At the PET-OMat-S (machine-learned potential) level, neutral Ga on the Mn site (Ga_Mn) in Mn3GaVSe8 (R3m, no. 160) (26-atom supercell, referenced to the pure elements) shows a formation energy of 0.45 eV.
According to r²SCAN+rVV10, Al substituting for Sn (Al_Sn) in Hf2SnSSe5 (P3m1, no. 156) (1/4 substitution) (remark: doubtful: the moment doesn't fit the electron count, so bands are partly filled on this k-mesh) has a total magnetization of the cell of 0.685 Bohr magnetons and a largest atomic spin magnetic moment of 0.070 Bohr magnetons.
According to DD-RSH-CAM, weberite Na2NiGaF7 (remark: not the ground state) has a calculated widest gap in the density of states around E_F of 10.48 eV, a calculated highest occupied to lowest unoccupied eigenvalue gap of 10.48 eV and a largest atomic spin magnetic moment of 1.879 Bohr magnetons.
According to r²SCAN, the (001) surface of Cu2Al (I41/amd) (22.2 Å film) has an electronic density of states near the Fermi level (within about 0.2 eV) of 0.273 states/eV per atom.